Simulation summary

Compound  Symmetry  Method  Result
Se6Sn2Zr  C2/m  r²SCAN+D3(BJ)  Voigt–Reuss–Hill shear modulus 18.39 GPa; modulus of elasticity (Hill average) 46.15 GPa; Poisson's ratio (Hill) 0.255
AuV2  C2/m  PET-OMat-S (machine-learned potential)  lowest zone-center optical phonon frequency (negative if imaginary) 90.52 cm⁻¹
BaCaLa2Rh  P4/mmm  DFT (r2SCAN)  volume per atom 39 A^3/atom
Cd3ZnS3Te  R3m  DFT-PBEsol  single-crystal elastic constant C13 41.85 GPa; single-crystal elastic constant C33 96.13 GPa; single-crystal elastic constant C44 16.57 GPa; Poisson's ratio (Hill) 0.354; longitudinal wave speed cL in a polycrystal 4.026 km s⁻¹; isotropic aggregate VS 1.914 km s⁻¹